Simulation summary

HSE12 predicts that a (100)-oriented film of PtZr$_{2}$Si$_{2}$Ge (~8 Å thick, indexed on the ordered crystal's axes, outermost Ge replaced by Ti) (remark: doubtful: this k-mesh is coarse for a metal) has a work function of 3.95 eV. r2SCAN predicts that a $\mathrm{Tl_{In}}$ center (11-fold site) in trigonal In$_{3}$Pt$_{2}$ [No. 164] (1 in every 18 substituted) has a lattice constant a of 4.572 Å, a lattice constant c of 5.583 Å, a mean distance from the doped site to its 11 nearest neighbours of 3.063 Å and a change in volume per atom of 0.495 %. r2SCAN gives Hf substituting for Ti in B11 TiAg [P4/nmm] (1 in 16) a substitution energy of 0.09 eV. rVV10 predicts that a $\mathrm{Sn_{V}}$ center in trigonal vanadium ditelluride [No. 164] (1 in every 9 substituted) has a density of states within about 0.4 eV of the Fermi level of 0.788 states/eV per atom, a spin polarisation near the Fermi level of 49.45 %, a net spin moment of the cell of 10.65 μB and a largest spin moment on one atom of 1.484 μB. TM gives a (110)-oriented tetragonal Pd$_{2}$ZrLa surface [No. 123] (thickness t = 4.7 Å) a work function of 2.93 eV. HSE06 gives a (110)-oriented cubic GaZnScCa surface [No. 216] (thickness t = 7.3 Å) a theoretical band gap of 0.00 eV. PBEsol predicts that trigonal Zn$_{3}$ZrY$_{2}$ [No. 164] has a bulk modulus of 79 GPa. r2SCAN gives a neutral $\mathrm{B_{i}}$ center in rhombohedral CoV$_{3}$Hf$_{2}$ [No. 166] (supercell size: 24 atoms) a largest shift of a host atom of 0.537 Å. r2SCAN gives a (110)-oriented film of SnZr$_{8}$ (~14 Å thick ({100} of the parent cubic lattice), outermost Zr replaced by Ti) a density of states within about 0.2 eV of the Fermi level of 0.984 states/eV per atom, a spin polarisation near the Fermi level of 21.34 % and a largest spin moment on one atom of 1.540 μB. LDA gives monoclinic VTa$_{2}$O$_{6}$ [No. 12] a largest spin moment on one atom of 2.534 μB. r2SCAN predicts that Nb substituting for Mo (8-fold site) in TaMo4 [I4/mmm] (1 in 20) (remark: doubtful: the average over energy may be far from the value at the Fermi level itself, and can even change the other way) has a density of states within about 0.4 eV of the Fermi level of 0.435 states/eV per atom. PBEsol gives monoclinic Pt$_{7}$Rh$_{2}$La$_{3}$ [No. 12] a density of states within about 0.4 eV of the Fermi level of 0.748 states/eV per atom. r2SCAN predicts that a $\mathrm{Hg_{Ga}}$ center (next to 8 Ga and 4 La) in tetragonal Ga$_{6}$ScLa [No. 123] (1 in every 24 substituted) has a substitution energy of 0.25 eV. r2SCAN+rVV10 gives a neutral $\mathrm{v_{Ge}}$ center in a sheet of copper germanate (supercell size: 30 atoms) (remark: not the ground state; doubtful) an electron affinity of 6.53 eV. r2SCAN+D3(BJ)-ATM predicts that a neutral $\mathrm{Hg_{Zn}}$ center (next to 2 S and 2 Se) in monoclinic Zn$_{2}$Hg$_{2}$S$_{3}$Se [No. 6] (supercell size: 32 atoms, reference: pure elements) (remark: doubtful: it includes the strain energy of another functional's geometry) has a formation energy of 1.34 eV. PBEsol gives rhombohedral MoNbTi$_{2}$C$_{4}$ [No. 166] a bulk modulus of 304 GPa. optB86b-vdW predicts that a neutral $\mathrm{Va_{W}}$ center (site 3 of 3) in monoclinic VW$_{3}$S$_{5}$Se$_{3}$ [No. 6] (supercell size: 24 atoms, reference: pure elements) (remark: doubtful: it includes the strain energy of another functional's geometry) has a formation energy of 5.23 eV. SG4 predicts that a (100)-oriented orthorhombic In$_{5}$P$_{2}$AsSb$_{2}$ surface [No. 44] (thickness t = 6.5 Å) has an electron affinity of 4.35 eV. vdW-DF gives a (001)-oriented tetragonal In$_{2}$Sc$_{4}$O surface [No. 139] (thickness t = 7.5 Å) (remark: doubtful: it includes the strain energy of another functional's geometry) a surface energy of 0.79 J/m². HSE06 gives the (100) surface of In2Al3Sb5 [I-4m2] (4.5 Å film) a theoretical smallest direct gap of 1.789 eV. PBEsol predicts that a $\mathrm{Re_{Ti}}$ center in rock-salt titanium carbide (3.7% Re-doped) has a density of states within about 0.4 eV of the Fermi level of 0.215 states/eV per atom. PBEsol predicts that a (100)-oriented film of Ni$_{8}$Pt$_{2}$Fe (approximately 12 Å thick, indexed in the unit cell of the ordered structure) has a lattice constant a of 3.585 Å, a lattice constant b of 5.672 Å, a mean distance to the nearest neighbour of 2.426 Å and a height between the outermost atoms of 11.52 Å. SCAN+rVV10 gives tetragonal AgAuZrHf [No. 99] a theoretical band gap of 0.00 eV. LDA predicts that a (001)-oriented film of titanium dioxide (thickness ≈ 7 Å) has an ionization potential of 6.01 eV. HSE06+D3(BJ) predicts that monoclinic Sb$_{2}$STe$_{2}$ [No. 10] has a theoretical band gap of 0.20 eV. r2SCAN gives a (101)-oriented tetragonal Sn$_{2}$Nb surface [No. 140] (thickness t = 10.8 Å) a mean distance to the nearest neighbour of 2.820 Å, a distance between the film's outermost nuclei of 9.389 Å and a shortest distance between two atoms of 2.697 Å. B3PW91 predicts that monoclinic ordered Sc$_{0.5}$Al$_{0.5}$N [No. 6] has a theoretical widest gap near the Fermi level of 2.211 eV and a theoretical gap between filled and empty levels of 2.211 eV. r2SCAN predicts that a (11-20)-oriented θ-tantalum nitride surface (thickness t = 4.4 Å) has a work function of 4.28 eV. Experimentally, TaN (phase not stated) has a work function of 4.3 eV (film, approximate, gate metal). r2SCAN+SOC predicts that a (110)-oriented tetragonal Sn$_{5}$AuP$_{4}$ surface [No. 139] (thickness t = 11.1 Å) has a work function of 4.53 eV. AM05 predicts that Nb substituting for Mg in AlB2-type MgB2 [P6/mmm] (1 in 8) has a density of states within about 0.4 eV of the Fermi level of 0.282 states/eV per atom. r2SCAN gives a (100)-oriented orthorhombic CuY$_{2}$Mg$_{2}$ surface [No. 72] (thickness t = 12.7 Å) a density of states within about 0.2 eV of the Fermi level of 0.878 states/eV per atom. WC predicts that a (110)-oriented tetragonal Ga$_{2}$Ca$_{4}$N surface [No. 141] (thickness t = 8.4 Å) has a work function of 1.77 eV.